Calculated properties

Li–O pair (neutral atoms, isolated), lowest-energy state found, with respect to the isolated atoms; scalar-relativistic r2SCAN (remark: not checked against measurements); interaction energy (0.05 Å apart) 5099.0 eV; interaction energy (0.07 Å apart) 3283.9 eV; interaction energy (0.1 Å apart) 1995.5 eV; interaction energy (0.125 Å apart) 1426.5 eV; interaction energy (0.15 Å apart) 1062.0 eV; interaction energy (0.2 Å apart) 630.9 eV
gas-phase ligand exchange Cu(Me-amd) + SiH3N(CH3)2 → Cu(N(CH3)2) + SiH3N(C(CH3)(NCH3))(CH3), Me-amd: N,N'-dimethylacetamidinate; r2SCAN-D4//ωB97X-D3(BJ) (remark: not checked against measurements); reaction enthalpy at 298 K 60.3 kJ/mol
gas-phase ion-pair formation e⁻ + MePO3H2 → PO(OH)2⁻ + CH3⁺ + e⁻, parent molecule: methylphosphonic acid; ωB97M-V//ωB97X-D3(BJ) (remark: not checked against measurements); thermochemical threshold energy at 0 K 11.28 eV
RhCl(CO)₂_ads + Al_ads → Rh(CO)₂_ads + AlCl_ads on (Al,Rh)-terminated RhAl(110); rev-vdW-DF2 (remark: close to its periodic image, so may depend on the cell's size); Rh-Cl distance in the transition state (breaking bond) 2.52 Å; Cl-Al distance in the transition state (forming bond) 3.19 Å; magnitude of the transition state's imaginary frequency (rigid slab) 35 cm-1; net Bader charge on the adsorbate in the transition state -0.32 e; zero-point correction to the forward barrier -0.02 eV
Mo(CO)₆-treated amorphous TiO₂ (4.1 OH/nm², Mo(CO)₅ adsorbed, CO released), reaction Mo(CO)5* + H2 → Mo(CO)4(H2)* + CO, lateral cell area: 1.46 nm²; r2SCAN+rVV10 (remark: not checked against measurements; one patch of a glass that a learned potential made; the ligand could probably leave far faster unaided); activation barrier (from the adsorbed state) 1.18 eV; transition-state energy (relative to the separated reactants) 1.10 eV
gas-phase reaction GaEt3(SMe2) → GaEt3 + Me2S; PBE0-D3(BJ); Ga-S distance to the leaving ligand in the reactant 2.595 Å; total Wiberg-Mayer bond order to the leaving ligand 0.43; relaxed force constant of the bond that breaks 37 N/m; Bader charge on the leaving ligand in the reactant 0.11 e; electronic dissociation energy to unrelaxed fragments 81 kJ/mol
intermediate in the aqueous cleavage of the Si-O bond of Si(CH3)(OH)2-OSiH3 (a cluster model of a low-k organosilicate) by HF2⁻ with NH4⁺, 3 further explicit waters, etchant at 1 mol/L, its parts already together, associative path; at this point: adduct; ωB97M-V/SMD//B3LYP-D4; Si-O Wiberg bond order (bond to the leaving group) 0.49; intrinsic atomic orbital charge on the central Si 1.81 e; intrinsic atomic orbital charge on the leaving O -1.02 e; Si-F Wiberg bond order (new bond) 0.47
the aqueous cleavage of the Sn-O bond of Sn(OH)3-OSn(OH)3 (a cluster model of SnO2) by H2O2 (keeping its O-O bond), 3 further explicit waters, etchant at 1 mol/L, a path on which the metal first binds the new group; LC-ωPBE-D3(BJ)/SMD//B3LYP-D4 (remark: this method missed its lab check; the change with temperature is unreliable; the metal has fewer neighbors than in many solids, so may react far more easily than its film; the metal may hold too few waters; ωB97M-V's barriers on metals are below measured ones; forms with a further bridge, which can be much lower, were left out); log10 of the Eyring rate per bond in s⁻¹ (80 °C, 1 mol/L of etchant) 5.3
CH3C(CH2)OH adsorbed on Ru(0001); rev-vdW-DF2; zero-point energy change on adsorption -0.03 eV; net Bader charge on the adsorbate -0.27 e; work function change on adsorption (one adsorbate per 1.02 nm²) -0.87 eV; highest harmonic wavenumber of the adsorbate 3487 cm-1
the second transition state in the aqueous cleavage of the Si-O bond of Si(CH3)3-OSi(OH)3 (a cluster model of a silylated oxide or low-k film) by HF with acetic acid, 3 further explicit waters, etchant at 1 mol/L, its parts already together, associative path; at this point: Si-O breaks and 3 H transfers; ωB97M-V/SMD//B3LYP-D4; Si-O Wiberg bond order (bond to the leaving group) 0.31; intrinsic atomic orbital charge on the central Si 1.55 e; intrinsic atomic orbital charge on the leaving O -0.98 e
gaseous Sn(NHMe)4⁺, doublet, cation of: tetrakis(methylamido)tin; ωB97X-D3(BJ); shortest Sn-N distance (center to ligand) 1.957 Å; longest Sn-N distance (center to ligand) 2.211 Å; smallest N-Sn-N angle 93 degrees; largest N-Sn-N angle 126 degrees
palladinite (PdO), geometry optimized at the r²SCAN level; LAK + Boltzmann transport with a constant mean free path (remark: not checked against measurements; it has a gap, or nearly one, in some functional, so may be no metal); transverse orbital magnetoresistance Δρ/ρ (averaged over three axes, with field times mean free path at 100 T nm) 4.7 %; transverse orbital magnetoresistance Δρ/ρ (averaged over three axes, with field times mean free path at 1000 T nm) 130 %; longitudinal orbital magnetoresistance Δρ/ρ (averaged over three axes, with field times mean free path at 100 T nm) 1.8 %; longitudinal orbital magnetoresistance Δρ/ρ (averaged over three axes, with field times mean free path at 1000 T nm) 22 %
NiAl (Pm-3m), under a constant hydrostatic pressure of 4 GPa, in tension along [111], other stresses relaxed, stress and strain counted from the hydrostatic state; RPBE (remark: past the first instability in r2SCAN); true tensile stress (at 30% tensile strain) 22.2 GPa
amorphous Ga₂O₃, O atom (bonded to 3 Ga; 2.45 Å from the defect) at an O vacancy holding one H (charge -1; as H on metal; the missing O was bonded to 3 Ga; nearest metals Ga at 1.7 Å, Ga at 1.9 Å, Ga at 2.3 Å, Ga at 3.4 Å and Ga at 3.6 Å); LAK on r2SCAN geometries (remark: such values missed their lab check; a learned potential made the glass; metals trap two of the electrons, and in HSE06 such forms are almost never as stable as charge +1); quadrupole coupling C_Q of ¹⁷O 5.57 MHz
O(2×1)/Mo(110) with threefold-hollow adsorption at θ_O = 0.5, C atom (bonded to O, and to 2 Mo of the surface) of intact adsorbed CO, adsorbed at an areal density of 0.89/nm²; r2SCAN ΔSCF on r2SCAN+rVV10 geometries (remark: not checked against measurements); core-level C 1s binding-energy shift (relative to C bonded to O in gaseous CO, after adding the adsorbate-free surface's work function) -6.02 eV; initial-state part of the C 1s shift (relative to C bonded to O in gaseous CO, after adding the adsorbate-free surface's work function) 0.42 eV; final-state (screening) part of the C 1s shift (relative to C bonded to O in gaseous CO, after adding the adsorbate-free surface's work function) -6.44 eV
nitrogen substituting for oxygen in amorphous indium gallium zinc oxide (In:Ga:Zn = 4:1:1), O site with O–In bonds of 2.07, 2.10 and 2.23 Å before defect formation, εF at the CBM, μ = ½E(N₂) and ½E(O₂); DD-PBE0 (remark: a learned potential made the glass; not checked against measurements, and a related check on crystals missed; one site in one model); formation energy (charge +1) 4.84 eV; formation energy (charge -1) 4.08 eV
amorphous phase of In-Ga-Zn-O with 2:1:3 cation stoichiometry, metal with the most spin at an O vacancy holding one H (charge 0; with one electron trapped on metals); HSE06 on r2SCAN geometries (remark: not checked against measurements; a learned potential made the glass; this method's Ga and In couplings were 30 to 70% too small in two measured radicals; the isotropic part lacks core polarization; such forms are almost never the stable ones; most sites may ionize in a larger cell); isotropic ¹¹⁵In hyperfine coupling (mean over 4 sites where that is In) 3214 MHz; isotropic ¹¹⁵In hyperfine coupling (lowest of 4 sites where that is In) 1757 MHz; isotropic ¹¹⁵In hyperfine coupling (highest of 4 sites where that is In) 5491 MHz; scatter (1σ) of the isotropic ¹¹⁵In hyperfine coupling (over 4 sites where that is In) 1653 MHz
SiN adsorbed on Ni/Si-terminated NiSi(111); RPBE//rev-vdW-DF2 (remark: the same calculation in rev-vdW-DF2 missed its lab check); formation energy (against NH3(g), SiH4(g) and H2(g)) 0.46 eV
bare Ru(0001) versus methylated amorphous SiO2 (a model of SiOCH), with 2.8 Si-CH3 and 1.4 OH per nm², initial uptake of bis(2,4-dimethylpentadienyl)ruthenium after the inhibitor acetylacetone (enol) (100 Pa; a full layer wherever it stays), precursor at 10 Pa; transition-state theory on r2SCAN+rVV10 (no better than guessing on published processes) (remark: this method missed its lab check on sticking probabilities; first steps on ideal surfaces, not a film's selectivity; one patch of a glass that a learned potential made; the slab may have a lower form; this approach missed its lab check on selectivity; uptake on Ru(0001) may be too high; uptake on SiOCH may be too low); log10 of the uptake rate on Ru(0001) over that on SiOCH (150 °C) 0.2; log10 of the uptake rate on Ru(0001) over that on SiOCH (250 °C) -0.3; log10 of the uptake rate on Ru(0001) over that on SiOCH (350 °C) -0.6
dissociation of adsorbed SiI₃N(CH₃)₂ into adsorbed N(CH₃)₂ and SiI₃ on Si-terminated C49 TiSi₂(021) (lattice parameters a < c < b); harmonic transition-state theory on rev-vdW-DF2 (remark: this method missed its lab check on barriers; only an estimate, as no saddle converged); log10 of the forward rate constant in s⁻¹ (200 °C) -0.9; log10 of the forward rate constant in s⁻¹ (300 °C) 1.5; log10 of the forward rate constant in s⁻¹ (400 °C) 3.2; log10 of the reaction probability per collision from the gas (300 °C) -9.6
[Co(H₂O)₆]²⁺ + C₂H₄NO₂⁻ = [Co(C₂H₄NO₂)(H₂O)₄]⁺ + 2 H₂O (aqueous), ligand, in any protonation state: glycinate; r2SCAN-D4/SMD//B3LYP-D4 with no outer waters (remark: the same calculation in ωB97M-V/SMD missed its lab check; the method's mean absolute error on like measurements is 8.8 log units); log10 of the binding constant at 25 °C 13.5
gaseous Zn(EtCp)⁻, singlet, in loosely held pieces, anion of: (ethylcyclopentadienyl)zinc; ωB97X-D3(BJ); Hirshfeld charge on the Zn atom -0.18 e
monoclinic YAl₃N₄ (Cm), yttrium-site titanium (Ti_Y), alloy with an ordered atomic arrangement; HSE06 (remark: this method missed its lab check on levels); emission width at 300 K (hole capture at charge 0) 0.65 eV
electron-impact ion-pair formation from gas-phase GeCl₄ giving GeCl₃⁺ and Cl⁻; ωB97M-V//ωB97X-D3(BJ) (remark: not checked against measurements); thermochemical threshold energy at 0 K 8.67 eV
adsorbed SbBr₃ on alpha-cristobalite SiO₂(101), 4.9 single SiOH/nm², 0.61 intact molecules per nm²; r2SCAN+rVV10; deformation energy of the surface 0.25 eV; deformation energy of the adsorbate 0.05 eV; interaction energy of the deformed adsorbate and surface -1.00 eV; nonlocal dispersion term of the adsorption energy -0.31 eV; zero-point energy change on adsorption 0.01 eV; highest harmonic wavenumber of the adsorbate 245 cm-1
Ruddlesden-Popper Ca4Hf3O10, stress-free, space group P21/c, the ideal Ruddlesden-Popper cell's axes a ≤ b; r2SCAN+rVV10 (remark: not checked against measurements; the Ruddlesden-Popper cell can't hold tilts that may lower it); mean bond angle at the anions that join octahedra 146.7 degrees; largest deviation of a cell angle from 90° 1.7 degrees
L12 HfIr₃, (110) single crystal, in-plane transport perpendicular to [001], fully diffuse surface scattering (p = 0); r2SCAN + a Boltzmann size-effect model (remark: not checked against measurements; its bulk resistivity comes from a calculation that missed its lab check); thin-film resistivity at 295 K (5 nm thick) 17.5 μΩ cm; thin-film resistivity at 295 K (10 nm thick) 14.3 μΩ cm; thin-film resistivity at 295 K (20 nm thick) 12.5 μΩ cm
orthorhombic Sc₃Cu₄Si₄ (Immm), r2SCAN-optimized geometry with lattice parameters a < b < c; r2SCAN + Boltzmann transport with a constant mean free path (remark: this method missed its lab check; so anisotropic that a polycrystal's value can lie far from the mean); apparent carrier density from the size of the mean Hall coefficient at 295 K 0.874 ×10²² cm⁻³; Hall mobility at 295 K per nm of mean free path 2.52 cm²/(V s)
gas-phase ion-pair formation e⁻ + SiBr(OMe) → SiBr⁺ + OCH3⁻ + e⁻; PBE0-D3(BJ)//ωB97X-D3(BJ) (remark: not checked against measurements); thermochemical threshold energy at 0 K 10.53 eV
near-interface oxygen vacancy in a-HfO₂/a-In₃GaZn₂O₈, 1.2 Å into the amorphous HfO2 from interface 2, total charge +2, reaction: H in the O vacancy + H on a nearby anion → the vacancy + H2; HSE06 (remark: one path at one site in one model; an end point may not be fully relaxed; may include a change elsewhere in the stack; the reactants have a lower arrangement; not checked against measurements); forward barrier 0.72 eV; reaction energy (final less initial state) 0.38 eV
(0001) surface of β-Si₃N₄ bearing 6.0 NH₂ and 6.0 NH per square nanometer, band of the bend of NH bonded to two Si (the 3rd highest in wavenumber of 3 such; one mode per cell) at the reacting site after the step N-H* + SiMe3Cl → N-SiMe2Cl* + CH4, lateral cell size 1.5 nm²; HSE06-D3(BJ) (remark: not checked against measurements; the product may have lower forms); infrared intensity (per cell, field normal to the surface) 1.1 km/mol
Ir(111), with a quarter layer of O in fcc hollows (2×2), surface Ir atom (bonded to 9 Ir, and to C of the adsorbate; 1.1 Å below the adsorbate-free surface's top heavy atom) beside reacted CF (split into CO (with O from the slab, on Ir) and F (on Ir)), coverage 0.98 per nm²; r2SCAN ΔSCF on r2SCAN+rVV10 geometries (remark: its lab check passed, but had no case like this; other products may be lower); core-level Ir 4f7/2 binding energy (from the Fermi level, calibrated to one measured line) 60.91 eV; core-level Ir 4f7/2 binding-energy shift (relative to the substrate's own line) 0.11 eV; initial-state part of the Ir 4f7/2 shift (relative to the substrate's own line) -0.25 eV; final-state (screening) part of the Ir 4f7/2 shift (relative to the substrate's own line) 0.36 eV